- AlBN2 (Pmm2), at 1 GPa: r2SCAN+D3(BJ) mean atomic volume 11.3 Å³ per atom
- CdSnS2 (R3m): LDA (remark: without LO-TO splitting) highest Γ-point phonon frequency 298 cm^-1
- HfSn3S2Se6 (P3m1): HSE06@PBE computed band gap 1.16 eV
- CaYb (Pmmn): PBEsol a-axis length 3.792 Å, b-axis length 5.404 Å, unit-cell parameter c 15.19 Å, density ρ 4.548 g/cm³, ⟨d_NN⟩ 3.772 Å, minimum first-shell distance around Ca 3.782 Å
- wurtzite Si0.5Ge0.5 (P63mc): MACE-MPA-0 (machine-learned potential) mean atomic volume 21.9 Å³ per atom
- 1T-hafnium(IV) sulfide (P-3m1), (0001)-plane biaxial strain: -0.5%: PBE+D3(BJ) relative change in the (0001) interplanar spacing 0.190 %
- CoZrH3 (Cmcm): LDA (remark: doubtful) mean atomic volume 7.4 Å³ per atom
- Cu3TaAs2I2 (Cmm2): PBE (remark: without LO-TO splitting) highest Γ-point phonon frequency 256 cm^-1